According to GAM, ZnScAlTe4 (I-4) has an average electron effective mass of 0.65 m0.
According to HSE06+D3, α-KrF₂ (No. 139) (at 0.5 GPa) has an average electron effective mass of 1.09 m0.
At the DFT (r2SCAN) level, MgMnMo₂O₈ (No. 3) (+1% equibiaxial strain in (010), other strain components zero) shows an average electron effective mass of 1.54 m0.
At the MS-B86bl level, MgSnP₂O₈ (No. 12) shows an average electron effective mass of 0.58 m0.
At the DFT (r2SCAN) level, Cs₂NaLi₂Br₅ (No. 1) (uniaxial strain ε = -1.5% along [100]) shows an average electron effective mass of 0.39 m0.
At the DFT (r2SCAN) level, Mg4Zn2S3Te3 (P3m1) (at 3 GPa) shows an average electron effective mass of 0.25 m0.
According to DFT-PBEsol, Cd₆ZnTe₇ (No. 160) has an average electron effective mass of 0.06 m0.
According to HSE06+D3(BJ), Se3S2 (Cc) has an average electron effective mass of 0.75 m0.
According to r²SCAN+rVV10, C₁₆H₂₂Br₆F₂N₂Si (No. 2) has an average electron effective mass of 2.21 m0.
According to TASK, CsK₂TlCl₄ (No. 10) (remark: doubtful) has an average electron effective mass of 1.05 m0.
At the rev-vdW-DF2 level, W₂Mo₂SSe₇ (No. 156) (+1.5% equibiaxial strain in (0001), other strain components zero) shows an average electron effective mass of 0.69 m0.
At the DFT-PBEsol level, CdBe₄S₂Se₃ (No. 44) (remark: doubtful) shows an average electron effective mass of 0.48 m0.
According to DFT (r2SCAN), SnHgS₂ (No. 156) (at 2 GPa) has an average electron effective mass of 0.38 m0.
According to hybrid DFT (HSE06), GeSi₅ (No. 21) (under biaxial strain of +1.5% in the (001) plane) has an average electron effective mass of 0.26 m0.
According to hybrid DFT (HSE06), K2Ge2F4ICl (Pm) (remark: doubtful) has an average electron effective mass of 0.94 m0.
At the DFT (r2SCAN) level, Be₂Zn₃S₅ (No. 160) (at 5 GPa) shows an average electron effective mass of 0.41 m0.